DFT results

| compound | symmetry | method | result |
|---|---|---|---|
| magnesium gold arsenide (MgAuAs) | F-43m, No. 216 | r2SCAN meta-GGA | lightness (L*) 66; CIELAB a* 0.00; color parameter b* -3; C* 3 |
| barium magnesium arsenide (BaMg₅As₄) | P-3m1, No. 164 | r2SCAN meta-GGA | bulk modulus K 54 GPa |